Computed values

Within r2SCAN, Ca1 Fe2 N3 Sc1 (space group #59) is found to have a magnetic moment of 0.00 μB/atom.
Within r2SCAN, spinel magnesium thiochromite is found to have a magnetic moment of 0.86 μB/atom.
B5 C1 Si1 (space group #8) was studied in r2SCAN, where its magnetic moment equals 0.00 μB/atom.
Within r2SCAN, Mg3FeInN4 (space group P-42m) is found to have a magnetic moment of 0.00 μB/atom.
Within r2SCAN, B₄C (boron carbide) (space group #9) is found to have a magnetic moment of 0.00 μB/atom.
Within r2SCAN, Fe1 Tc1 Th2 (space group #38) is found to have a magnetic moment of 0.00 μB/atom.
Within r2SCAN+rVV10, MgCoS2 (space group P21/m) is found to have a magnetic moment of 0.00 μB/atom.
Within r2SCAN, K₂O (potassium oxide) (space group #12) is found to have a magnetic moment of 0.00 μB/atom.